Computed values

- O-vacancy defect in amorphous InGaZnO4, avg. over sites: HSE06 (remark: a learned potential made the glass; not checked against measurements) lowest one-hop vacancy diffusion barrier, q = +2 0.65 eV
- interstitial H2 in amorphous Ga-Zn-O (Ga:Zn = 1:1), void-adjacent site average: HSE06 (relaxed in HSE06) (remark: a learned potential made the glass; not checked against measurements) barrier height of the easiest single hop taking H2 to one H on metal and an OH group, charge state 0 0.65 eV, lowest barrier for an elementary H2 migration step at charge 0 0.75 eV
- interstitial H in amorphous In-Ga-Zn oxide (In:Ga:Zn = 3:2:1), mean over 5 sites with 1 In + 1 Ga around the hydroxyl's O: HSE06 (remark: a learned potential made the glass; not checked against measurements) minimum one-hop energy barrier, proton to another O atom, q = +1 0.98 eV
- O-vacancy defect in amorphous In2O3, avg. over sites: HSE06 (remark: a learned potential made the glass; not checked against measurements) lowest one-hop vacancy diffusion barrier, q = +2 0.61 eV
- interstitial H in amorphous In-Ga-Zn oxide (In:Ga:Zn = 2:2:1), mean over 5 sites with 1 In + 1 Ga around the hydroxyl's O: HSE06 (remark: a learned potential made the glass; not checked against measurements) minimum one-hop energy barrier, proton to another O atom, q = +1 0.68 eV
- H interstitial in amorphous In-Ga-Zn-O (In:Ga:Zn = 1:1:2), avg. over sites: DD-PBE0 (remark: a learned potential made the glass; not checked against measurements) minimum one-hop energy barrier, proton to another O atom, q = +1 0.73 eV
- V_O in amorphous In-Zn-O (In:Zn = 1:2 at. ratio), avg. over sites: HSE06 (relaxed in HSE06) (remark: a learned potential made the glass; not checked against measurements) lowest one-hop vacancy diffusion barrier, q = +2 0.47 eV
- V_O in a-In-Ga-Zn-O (In:Ga:Zn = 1:4:1), avg. over sites: HSE06 (remark: a learned potential made the glass; not checked against measurements) lowest one-hop vacancy diffusion barrier, q = +2 0.75 eV
- an interstitial H2 molecule in amorphous In-Ga oxide (In:Ga = 3:1), mean over sites beside voids: HISS (remark: a learned potential made the glass; not checked against measurements) barrier height of the easiest single hop taking H2 to one H on metal and an OH group, charge state 0 0.73 eV, lowest barrier for an elementary H2 migration step at charge 0 0.74 eV
- interstitial H2 in amorphous Ga-Zn-O (Ga:Zn = 5:1), void-adjacent site average: DD-PBE0 (remark: a learned potential made the glass; not checked against measurements) barrier height of the easiest single hop taking H2 to one H on metal and an OH group, charge state 0 0.89 eV, lowest barrier for an elementary H2 migration step at charge 0 0.89 eV
- two H trapped at one O vacancy in amorphous In–Ga–Zn–O with an In:Ga:Zn cation ratio of 1:3:6, avg. over sites: DD-PBE0 (remark: a learned potential made the glass; not checked against measurements; a larger cell would probably lower r2SCAN's barrier at some sites) lowest energy barrier for two metal-bonded hydrogen atoms to combine into H2 in a single hop (charge state 0) 1.42 eV
- H_O (one H on an O site) in amorphous In-Ga-Zn oxide with In:Ga:Zn = 4:1:1, 3-site average, 3 In around the site: HSE06 (remark: a learned potential made the glass; not checked against measurements; in r2SCAN it would probably ionise first at some sites) easiest single-hop barrier for conversion of metal-bound hydrogen to hydroxyl, charge state +1 1.14 eV
- interstitial H in amorphous In-Zn-O with an In/Zn atomic ratio of 2/1, 3-site average, 2 Zn around the site: HSE06 (remark: a learned potential made the glass; not checked against measurements; in r2SCAN it would probably ionise first at some sites; a larger cell would probably lower r2SCAN's barrier at some sites) lowest barrier for a single H hop between metal atoms, charge state -1 1.44 eV
- interstitial H2 in amorphous In-Zn-O (In:Zn = 1:5), void-adjacent site average: DD-PBE0 (remark: a learned potential made the glass; not checked against measurements) barrier height of the easiest single hop taking H2 to one H on metal and an OH group, charge state 0 0.47 eV, lowest barrier for an elementary H2 migration step at charge 0 0.69 eV
- H interstitial in amorphous In-Ga-Zn-O (In:Ga:Zn = 3:1:2), avg. over sites: HSE06 (relaxed in HSE06) (remark: a learned potential made the glass; not checked against measurements; only 8 of 28 sites gave a value; in r2SCAN it would probably ionise first at some sites; a larger cell would probably lower r2SCAN's barrier at most sites) easiest single-hop barrier for conversion of metal-bound hydrogen to hydroxyl, charge state -1 1.26 eV
- V_O in amorphous In-Zn-O (In:Zn = 1:3 at. ratio), avg. over sites: DD-PBE0 (remark: a learned potential made the glass; not checked against measurements) lowest one-hop vacancy diffusion barrier, q = +2 0.58 eV